When the initial uptake of bis(ethylcyclopentadienyl)ruthenium after the inhibitor bis(dimethylamino)dimethylsilane (100 Pa; a layer with a one-molecule gap in each cell wherever it stays, which leaves SiOCH with none) on TiN(111), with a full layer of O in the places of the next N, and H on one O in three versus methylated amorphous SiO2 (a model of SiOCH), with 2.8 Si-CH3 and 1.4 OH per nm² (precursor at 10 Pa) is calculated with transition-state theory on rev-vdW-DF2//r²SCAN+rVV10 (no better than guessing on published processes) (remark: this method missed its lab check on sticking probabilities; first steps on ideal surfaces, not a film's selectivity; one patch of a glass that a learned potential made; the limits are for a further step that takes 1 s or no time; the slab may have a lower form; this approach missed its lab check on selectivity; uptake on SiOCH may be too high; uptake on oxidised TiN is rough), the lower bound on log10 of the oxidized TiN:SiOCH uptake-rate ratio at 150 °C is 1.0 and the upper limit of the base-10 logarithm of the uptake rate on oxidised TiN relative to SiOCH at 150 °C is 4.